DFT results

Task: estimate the r²SCAN result for CoNi2RhIr [P21/m].
Answer: ⟨q_Bader⟩(Co) 0.34 e, ⟨q_Bader⟩(Ni) 0.09 e, ⟨q_Bader⟩(Rh) -0.16 e and ⟨q_Bader⟩(Ir) -0.37 e

Q: What does r2SCAN+rVV10 give for Rb2Ga2P2S9 [Pmn2_1, orthorhombic]?
A: The S 3p electron count per atom (filled states) is 4.6 and the occupied S 3p band centre relative to the VBM is -2.18 eV.

Task: estimate the HSE result for PbMg(BO3)2 [R-3, rhombohedral].
Answer: calculated smallest valence-to-conduction band separation at the same k-point 3.84 eV, bandgap calculated with spin–orbit coupling (SOC) 3.60 eV and calculated direct band gap with SOC 3.86 eV

Q: What does r²SCAN give for hexagonal-diamond Ge?
A: The band-gap shift per unit pressure is 39.9 meV/GPa, the calculated dE_g/d ln V is -2.84 eV, the calculated direct-gap volume deformation potential aV is -2.84 eV and the bulk modulus of elasticity is 71.0 GPa.
Experiment gives Ge (4-coordinated, Fd-3m) a bulk modulus of 75 GPa. Experiment gives Ge (Fd-3m) a pressure slope of the gap of 50 meV/GPa.

Task: estimate the r²SCAN result for La2Ag3InAl4 [P-4m2, tetragonal].
Answer: B0 79 GPa

Q: What does r²SCAN give for V2Mo3Al [C2/m, monoclinic]?
A: The interband part of Im ε(ω) at a photon energy of 0.5 eV is 98, the interband part of Im ε(ω) at a photon energy of 0.75 eV is 73, the interband part of Im ε(ω) at a photon energy of 1 eV is 62, the interband part of Im ε(ω) at a photon energy of 1.25 eV is 44, the interband part of Im ε(ω) at a photon energy of 1.5 eV is 37 and the interband part of Im ε(ω) at a photon energy of 2 eV is 29.

Task: estimate the r²SCAN result for Mg8Zn [I4/mmm, tetragonal].
Answer: real part ε1 of the complex permittivity for 633 nm light -33 and imaginary dielectric function ε2(633 nm) 9.4

Q: What does r²SCAN give for MoPt12Zn3 [P4/mmm, tetragonal]?
A: The average volume per atom is 14.9 Å³/atom.

Q: What does r²SCAN give for Ta2RuB2 [P4/mbm]?
A: The enthalpy of formation is -0.73 eV atom⁻¹.

Q: What does r²SCAN give for BaCaAu2In2 [P-3m1, trigonal]?
A: The B0 is 48 GPa.

Task: estimate the r2SCAN+U result for Na2Mn2O3 [P43212].
Answer: B/G ratio 2.78, longitudinal sound velocity vL 5.48 km s⁻¹, transverse speed of sound 2.70 km s⁻¹, Debye-averaged speed of sound 3.03 km s⁻¹, Debye temperature 380 K and amorphous limit of the lattice thermal conductivity 1.1 W m-1 K-1

Task: estimate the r2SCAN+U result for BaNdCo2O5 [P4/mmm, tetragonal].
Answer: principal EFG component Vzz at the Ba site 8.36 ×10²¹ V/m², barium electric field gradient (EFG) asymmetry parameter 0.01, size of the Ba NMR quadrupolar coupling CQ 47.7 MHz, highest Ba NQR frequency 23.9 MHz, principal EFG component Vzz at the Co site 4.91 ×10²¹ V/m² and cobalt electric field gradient (EFG) asymmetry parameter 0.05